Simulation summary

tetragonal Ba₃NiO₄ (I4/mmm, No. 139), with the lattice vectors of Ba₃PtO₄ by PET-MAD-S 1.6 (machine-learned potential) (remark: without LO-TO splitting) → highest zone-center phonon frequency 526 cm⁻¹
hexagonal HfPdNiAl (P6₃mc, No. 186) by MACE-MPA-0 (machine-learned potential) (remark: without LO-TO splitting) → highest zone-center phonon frequency 319 cm⁻¹